{"compound": "perite (BiClO2Pb)", "system": "(110) surface plane, 20.4 Å film", "method": "DFT-HSE06", "surface energy [J/m2]": 0.33}
{"compound": "Ta2CoIrGe2", "space_group": "Pmc21", "method": "DFT-PBEsol", "computed band gap [eV]": 0.00}
{"compound": "Al3Ga2Hf", "space_group": "P-4m2", "method": "DFT-r2SCAN", "volume [Å³/atom]": 17.8}
{"compound": "Ag2Au", "space_group": "Immm", "system": "(100) surface plane, 5.7 Å film", "method": "DFT-PBEsol", "surface energy [J/m2]": 1.22}
{"compound": "SrCa2O3", "space_group": "P-3m1", "method": "MACE-MPA-0+D3(BJ) (machine-learned potential)", "volume [Å³/atom]": 14.8}
{"compound": "Co4Pt5Ni", "space_group": "P4/mmm", "system": "(110) surface, 7.5 Å film", "method": "DFT-HSE06", "remark": "doubtful: it includes the strain energy of another functional's geometry", "surface energy [J/m2]": 1.79}
{"compound": "Rb2ZnGe", "space_group": "Cmcm", "method": "DFT-r2SCAN", "lattice constant a [Å]": 10.96, "lattice constant b [Å]": 7.899, "lattice constant c [Å]": 6.397}
{"compound": "Cu3Ir2", "space_group": "R-3m", "method": "DFT-HSE06", "remark": "doubtful: it includes the strain energy of another functional's geometry", "formation energy [eV/atom]": 0.08}
{"compound": "In2IrRh", "space_group": "P4/mmm", "method": "DFT-PBEsol", "density of states within about 0.4 eV of the Fermi level [states/eV per atom]": 0.439}
{"compound": "Ca3Nb2O8", "space_group": "C2/m", "method": "CHGNet 0.3.0 (machine-learned potential)", "highest zone-centre vibration of the computed cell [cm⁻¹]": 818.6}
{"compound": "As3Fe4Nb2PZr2", "space_group": "Pm", "method": "MS0", "remark": "doubtful: it includes the strain energy of another functional's geometry", "formation energy [eV/atom]": -0.68}
{"compound": "AgIn3Pt2Y3", "space_group": "P-62m", "method": "TM", "remark": "doubtful: it includes the strain energy of another functional's geometry", "formation energy [eV/atom]": -0.83}
{"compound": "AgSn5Sr2", "space_group": "I4mm", "system": "point defect H_{i}^{0}, 32-atom cell, from the pure elements", "method": "DFT-PBEsol", "formation energy [eV]": -0.04}
{"compound": "Ba2Cu2CoO2S2", "space_group": "I4/mmm", "method": "DFT-PBEsol", "magnetic moment [μB/atom]": 0.21}
{"compound": "CoFeNiPt", "space_group": "R3m", "system": "(11-20) surface plane, 5.2 Å film", "method": "EAM (force field)", "surface energy [J/m2]": 2.39}
{"compound": "CdO2Zn", "space_group": "Cm", "method": "r2SCAN+D3(BJ)-ATM", "computed widest gap near the Fermi level [eV]": 0.416, "computed gap between filled and empty levels [eV]": 0.416}